Simulation summary

* Ga4STe3, isolated sheet: r2SCAN energy of mixing from GaS and GaTe as such sheets 34.73 meV/atom
* Ga6S5Te, isolated sheet: PBE (remark: doubtful: the cell and its end members may not have kept one structure) energy of mixing from GaS and GaTe as such sheets 13.30 meV/atom